First-principles data

rock salt CdSe, (001) biaxial strain, ε = +1% by HSE06 (remark: doubtful) → computed E_g 0.49 eV [experimental value: unstrained CdSe (P63mc): band gap 1.7 eV (300 K)]
SnCSi (Imm2, no. 44), +2.4% biaxial strain parallel to (001), zero out-of-plane strain by HSE06 → computed E_g 0.00 eV
CdZnSi2SbP3 (P1, no. 1), pressurized to 8 GPa by HSE06 → computed E_g 1.45 eV
Ni2AgSn (P63/mmc) by HSEsol → computed E_g 0.00 eV
InAl5As3P3 (P3m1, no. 156) by HSE06 → computed E_g 1.31 eV
tungsten fluoride WF5 (C2/c, no. 15), (001) biaxial strain, ε = +2.4% by r2SCAN+rVV10 → computed E_g 0.00 eV
nickel tantalum oxide NiTa2O6 (C2/m, no. 12) by PBEsol → computed E_g 0.60 eV
Ti6Al3C2N (Cm, no. 8), +2.4% biaxial strain parallel to (010), zero out-of-plane strain by PBEsol → computed E_g 0.00 eV
magnesium vanadium oxide MgVO3 (Cmcm, no. 63) by HISS → computed E_g 5.41 eV
lithium nickel phosphide LiNi2P2 (I4/mmm, no. 139), (001) biaxial strain, ε = +3% by HSE06 → computed E_g 0.00 eV
tantalum tungsten molybdenum carbide Ta2WMo2C5 (P3m1, no. 156) by optB88-vdW → computed E_g 0.00 eV
Y2AgSi (Amm2) by HSE06 → computed E_g 0.00 eV